DFT results

We ran r²SCAN on divanadium hydride (V$_{2}$H) [C222, no. 21] (-1.6% (100) biaxial strain) and found that its a is 3.123 angstrom, its unit-cell parameter b is 4.283 angstrom, its cell length c is 4.287 angstrom, its mass per unit volume is 5.959 g/cm³, its mean NN distance is 1.760 angstrom and its minimum distance from V to its nearest neighbors is 1.760 angstrom.